Within DFT (PBEsol), Cr1 Li1 Nb1 O4 in P4_322 is found to have a net moment of 0.53 μB per atom. Within DFT (PBE), N5 Sc4 Y1 in Immm (-1.5% biaxial strain parallel to (001)) is found to have a volume of 11.9 Å³ per atom.